Calculated properties

ordered Mg₀.₇₅Zn₀.₂₅O (space group Cmmm, #65), +1% (001) biaxial strain by DFT (r2SCAN) -> distance from oxygen to the furthest atom in its first coordination sphere 2.155 Å, strain along the (001) plane normal -0.518 %
strontium metavanadate (space group C2/m, #12), at p = 2 GPa by DFT (r2SCAN) -> distance from oxygen to the furthest atom in its first coordination sphere 2.072 Å, (V − V0)/V0 -2.898 %
W3S8O (space group Cmmm), at 4 GPa by DFT (r2SCAN) -> distance from oxygen to the furthest atom in its first coordination sphere 2.184 Å, (V − V0)/V0 -4.369 %
SrO2 (space group C2/c), at 2.5 GPa by DFT-PBEsol -> distance from oxygen to the furthest atom in its first coordination sphere 1.487 Å, (V − V0)/V0 -3.444 %
ordered Hf₀.₅Ti₀.₅O₂ (space group I4₁md, #109), +3.6% uniaxial strain parallel to [001] by hybrid DFT (HSE06) (remark: doubtful: two programs disagree under PBEsol) -> distance from oxygen to the furthest atom in its first coordination sphere 2.119 Å
NbOCl₂Br (space group C2/m, #12), at p = 4 GPa by r2SCAN+D3(BJ) -> distance from oxygen to the furthest atom in its first coordination sphere 1.898 Å, (V − V0)/V0 -13.40 %
C₂F₆O₃ (space group P1̄, #2), at p = 3 GPa by r2SCAN+D3(BJ) -> distance from oxygen to the furthest atom in its first coordination sphere 1.426 Å, (V − V0)/V0 -15.55 %
HfSnO4 (space group Cmmm), -2.25% biaxial strain in the (100) plane, other dimensions held by DFT (r2SCAN) (remark: doubtful: two programs disagree under PBEsol) -> distance from oxygen to the furthest atom in its first coordination sphere 2.053 Å
Ag2CO3 (space group P21/m), +0.75% biaxial strain in the (010) plane by DFT (r2SCAN) -> distance from oxygen to the furthest atom in its first coordination sphere 1.297 Å, strain along the (010) plane normal -0.638 %
PtCuRu₂O₈ (space group Immm, #71), -0.5% (100) biaxial strain by DFT (r2SCAN) -> distance from oxygen to the furthest atom in its first coordination sphere 2.025 Å, strain along the (100) plane normal 0.433 %
theta-aluminum(III) oxide (space group C2/m, #12), at p = 1.5 GPa by DFT (r2SCAN) -> distance from oxygen to the furthest atom in its first coordination sphere 1.991 Å, (V − V0)/V0 -0.706 %
CaCl2-type platinic oxide, -1.5% uniaxial strain parallel to [001] by hybrid DFT (HSE06) -> distance from oxygen to the furthest atom in its first coordination sphere 1.991 Å, mean strain normal to the load axis 0.471 %